Calculated properties

Ga3As2P (Imm2), light: lamp, lifetime: 1, gap: HSE06, bands: semilocal
functional: AMSET (on r²SCAN's bands)
μe in the photovoltaic cell: 4722.3 cm²/Vs
hole drift mobility in the PV cell: 384.2 cm²/Vs

hexagonal perovskite BaNiO₃
functional: HSE
calculated Eg^dir: 3.25 eV

Rb₂Pt₃TiI₆Cl₆ (P1̄, no. 2)
functional: r²SCAN
incompressibility: 12 GPa

spinel Co₃Se₄
functional: HSE
calculated Eg^dir: 1.81 eV

clausthalite (PbSe), (110) facet
functional: r²SCAN
surface formation energy: 0.31 J/m^2

ZrO₂ (Pbca, no. 61)
functional: r²SCAN
ρ_calc: 5.11 g cm⁻³
cohesive energy: 7.47 eV atom⁻¹
measured: ZrO2 (phase not stated): density = 5.75 g/cm³ (293 K), cohesive energy = 7.6 eV per atom

Sr₂TaMoO₆ (I4/m, no. 87)
functional: HSE
calculated Eg^dir: 2.13 eV

WAsO₄ (C2/m, no. 12)
functional: r²SCAN+rVV10
E_form: -1.85 eV atom⁻¹